DFT results

* Al$_{2}$MgGeO$_{6}$ (R3): r2SCAN meta-GGA mass density 4.540 g/cm^3, mean NN distance 1.873 angstrom, a 4.864 angstrom, c 13.22 angstrom, mean distance between the germanium site and the 6 closest atoms 1.904 angstrom
* SnRhZrLi (F$\bar{4}$3m), -1.5% biaxial strain in the (001) plane: r2SCAN meta-GGA mass density 8.056 g/cm^3, mean NN distance 2.777 angstrom, shortest bond length from Sn to its first coordination sphere 2.777 angstrom, distance from tin to the furthest atom in its first coordination sphere 2.777 angstrom, strain component in the direction normal to (001) 1.640 %
* GaAlPd$_{2}$ (P4/mmm): r2SCAN meta-GGA mass density 8.972 g/cm^3, mean NN distance 2.650 angstrom, mean interatomic distance between aluminum and its 8 nearest neighbouring atoms 2.650 angstrom, mean interatomic distance between gallium and its 8 nearest neighbouring atoms 2.650 angstrom
* Ti4MgCd (Cmmm): GGA-PBEsol mass density 5.102 g/cm^3, mean NN distance 2.777 angstrom, mean interatomic distance between magnesium and its 4 nearest neighbouring atoms 2.803 angstrom, mean interatomic distance between cadmium and its 4 nearest neighbouring atoms 2.803 angstrom
* Ga$_{4}$SrBaO$_{8}$ (F$\bar{4}$3m): r2SCAN meta-GGA mass density 5.770 g/cm^3, mean NN distance 2.090 angstrom, a 8.993 angstrom, mean interatomic distance between strontium and its 4 nearest neighbouring atoms 2.295 angstrom, mean interatomic distance between barium and its 4 nearest neighbouring atoms 2.343 angstrom
* Li$_{2}$NaSe$_{9}$ (Imm2): r2SCAN meta-GGA mass density 4.201 g/cm^3, mean NN distance 2.449 angstrom, a 7.242 angstrom, cell length b 10.77 angstrom, c 7.578 angstrom, d$_{avg}$ (Se site to first-shell neighbours) 2.298 angstrom
* In$_{2}$CaSb (C2/m): r2SCAN meta-GGA mass density 6.019 g/cm^3, mean NN distance 3.229 angstrom, mean interatomic distance between antimony and its 12 nearest neighbouring atoms 3.376 angstrom
* CoNiVSi3 (I212121): r2SCAN meta-GGA mass density 5.394 g/cm^3, mean NN distance 2.314 angstrom, a 5.368 angstrom, cell length b 5.378 angstrom, c 10.78 angstrom, mean interatomic distance between cobalt and its 8 nearest neighbouring atoms 2.317 angstrom